Simulation summary

LAK on r2SCAN geometries gives an O atom (bonded to 2 In and 2 Zn; 3.84 Å from the defect) at interstitial H (charge +1; as a hydroxyl; nearest metals In at 2.6 Å, In at 2.6 Å, In at 2.9 Å, Ga at 3.1 Å and In at 3.1 Å) in InGaZnO4 (amorphous, low density, 5.24 g/cm³) (remark: such values missed their lab check; a learned potential made the glass; the sign means little, as η is near 1) a ¹⁷O quadrupolar coupling constant C_Q of 1.46 MHz.